First-principles data

Crystal	Case	Functional	Remark	Ground-state q<sub>Bader</sub>(Ir) [e]	Ir Bader charge (core-hole state, incl. hole charge) [e]
bare Ir(111)	surface Ir atom (bonded to 9 Ir, and to Mo of the adsorbate; 0.2 Å above the adsorbate-free surface's top heavy atom) beside the adsorbed product of the step MoF6 → MoF5* + F*, coverage 0.98 per nm²	r²SCAN on r²SCAN+rVV10 geometries	the product may have lower forms	-0.24	-0.38